DFT results

At the r2SCAN+rVV10 level, ferroelectric orthorhombic HfO₂ (space group Pca21) with 3.12% of the anion sites occupied by S (no applied stress or strain, modeled with a Hf₃₂O₆₂S₂ cell) shows an effective coordination number of Hf of 6.7, a mean Hf bond length of 2.140 Å, an effective coordination number of O of 3.4, a mean O bond length of 2.135 Å, an effective coordination number of S of 3.3 and a mean S bond length of 2.459 Å.